MgZn3 (space group P63/mmc) by r²SCAN -> intraband plasma frequency 7.10 eV, rms electron group velocity at EF 11.4 ×10⁵ m/s, product of electrical resistivity ρ and carrier mean free path λ 11.6 ×10⁻¹⁶ Ω m², minimum plasma frequency 7.01 eV, maximum plasma energy ħω_p 7.26 eV, ρλ product along the best axis 11.0 ×10⁻¹⁶ Ω m²
HfSb (space group Cmcm) by r²SCAN -> intraband plasma frequency 2.30 eV, rms electron group velocity at EF 2.85 ×10⁵ m/s, product of electrical resistivity ρ and carrier mean free path λ 28.0 ×10⁻¹⁶ Ω m², minimum plasma frequency 2.19 eV, maximum plasma energy ħω_p 2.37 eV, ρλ product along the best axis 26.4 ×10⁻¹⁶ Ω m²
MgPd3Ag2 (space group Cmmm) by r²SCAN -> intraband plasma frequency 5.62 eV, rms electron group velocity at EF 10.0 ×10⁵ m/s, product of electrical resistivity ρ and carrier mean free path λ 16.3 ×10⁻¹⁶ Ω m², minimum plasma frequency 5.46 eV, maximum plasma energy ħω_p 5.82 eV, ρλ product along the best axis 15.3 ×10⁻¹⁶ Ω m²
Sc3GaS2 (space group Immm) by r²SCAN -> intraband plasma frequency 3.04 eV, rms electron group velocity at EF 5.89 ×10⁵ m/s, product of electrical resistivity ρ and carrier mean free path λ 31.6 ×10⁻¹⁶ Ω m², minimum plasma frequency 2.71 eV, maximum plasma energy ħω_p 3.39 eV, ρλ product along the best axis 26.2 ×10⁻¹⁶ Ω m²
La2Ni3CuSn4 (space group P-4m2) by r²SCAN -> intraband plasma frequency 4.52 eV, rms electron group velocity at EF 5.80 ×10⁵ m/s, product of electrical resistivity ρ and carrier mean free path λ 14.3 ×10⁻¹⁶ Ω m², minimum plasma frequency 4.00 eV, maximum plasma energy ħω_p 4.77 eV, ρλ product along the best axis 12.7 ×10⁻¹⁶ Ω m²
TiCoRuZn (space group F-43m) by r²SCAN -> intraband plasma frequency 3.28 eV, rms electron group velocity at EF 2.42 ×10⁵ m/s, product of electrical resistivity ρ and carrier mean free path λ 12.7 ×10⁻¹⁶ Ω m²
B2 LuAu (space group Pm-3m) by r²SCAN -> intraband plasma frequency 6.32 eV, rms electron group velocity at EF 8.56 ×10⁵ m/s, product of electrical resistivity ρ and carrier mean free path λ 10.9 ×10⁻¹⁶ Ω m²
Mg2Rh2P (space group P4/mbm) by r²SCAN -> intraband plasma frequency 4.48 eV, rms electron group velocity at EF 5.46 ×10⁵ m/s, product of electrical resistivity ρ and carrier mean free path λ 14.2 ×10⁻¹⁶ Ω m², minimum plasma frequency 3.88 eV, maximum plasma energy ħω_p 5.49 eV, ρλ product along the best axis 10.9 ×10⁻¹⁶ Ω m²